Calculated properties

At the r2SCAN on HSE06 geometries level, a carbon–germanium defect pair (C_N–Ge_Si) in beta-silicon nitride (charge 0, spin 1/2, on the N site with 3 Si at a mean 1.73 Å, about Cs symmetry, nucleus: N with 3 Si at 1.73 Å, 2.88 Å from the atom with the most spin, mean of 2 alike) shows an e²Qq/h (¹⁴N) of -2.20 MHz and a spin-up minus spin-down electron count in the atom's Voronoi cell of 0.013 electrons.
According to r2SCAN on HSE06 geometries, a chromium-on-gallium substitution in wurtzite gallium nitride in P63mc, No. 186 (charge +1, spin 1, about C3v symmetry, nucleus: N with 4 Ga at 1.94 to 1.95 Å, 3.75 Å from the atom with the most spin, mean of 6 alike) has an e²Qq/h (¹⁴N) of -0.10 MHz and a spin-up minus spin-down electron count in the atom's Voronoi cell of 0.002 electrons.